Calculated properties

[LAK] AlNb₃C [Pm-3m]: density of states within about 0.2 eV of the Fermi level = 1.318 states/eV per atom
[PBEsol+D3(BJ)] Sr4SnSi2GeO12 [P1] (remark: doubtful: it includes the strain energy of another functional's geometry): formation energy = -2.66 eV per atom
[rMS-RPBEl] HgLaSi [I4₁md]: density of states within about 0.2 eV of the Fermi level = 0.548 states/eV per atom
[PET-OMat-S (machine-learned potential)] karelianite (V₂O₃), -1.2% biaxial strain in the (10-10) plane: lowest optical phonon at the zone centre (negative if imaginary) = 213.2 cm⁻¹
[evGW0@PBEsol] BaPb2SnTe4 [P4/mmm]: theoretical smallest direct gap = 0.827 eV
[MACE-MPA-0 (machine-learned potential)] LuTaN2O [Pmc21], on the lattice of LaTaN2O: lowest optical phonon at the zone centre (negative if imaginary) = 74.78 cm⁻¹
[HSE06] ordered Sc₀.₂₅In₀.₂₅Ga₀.₅N [C2/m]: theoretical band gap = 2.65 eV
[evGW0@r²SCAN] W2Se3Te [P3m1], +1.5% biaxial strain in the (0001) plane: theoretical band gap = 1.05 eV
[BLYP] SnIn₂Rh₂ [P-3m1]: elastic constant C33 = 135.8 GPa, elastic constant C44 = 33.48 GPa, Poisson's ratio (Hill average) = 0.337, longitudinal speed of sound in a polycrystal = 3.793 km/s, transverse speed of sound in a polycrystal = 1.880 km/s, elastic Debye temperature = 226.2 K
[PBEsol] Bi₂In₄Ca [C2/m]: bulk modulus = 44 GPa
[PBEsol+U] Cu₂NaPSe₃S [Cm]: hole mass (harmonic mean over directions) = 0.728 m_e
[HSE06] ordered Ga₀.₇₅Al₀.₂₅N [Amm2]: theoretical band gap = 3.52 eV [experimental value: Ga0.75Al0.25N (alloy, amorphous): optical gap = 4.1 eV (film, from transmission cutoff near 300 nm, UV-visible transmission)]
[optB88-vdW] ordered ZrSe₀.₇₅S₁.₂₅ [Cm]: hole mass (harmonic mean over directions) = 0.292 m_e
[HSE06+D3(BJ)] PdPtSe₄ [C2/m], -1.5% biaxial strain in the (100) plane: density of states within about 0.2 eV of the Fermi level = 0.216 states/eV per atom, energy relative to the unstrained cell = 5.457 meV/atom, mean in-plane stress, positive in tension = -3.102 GPa
[PBEsol] TlRhNbLi [F-43m]: mean electron effective mass = 0.34 electron masses
[PBEsol] Ti2CAs [P63/mmc]: elastic constant C33 = 315.5 GPa, elastic constant C44 = 158.4 GPa, Poisson's ratio (Hill average) = 0.294, longitudinal speed of sound in a polycrystal = 7.121 km/s, transverse speed of sound in a polycrystal = 3.847 km/s, elastic Debye temperature = 545.0 K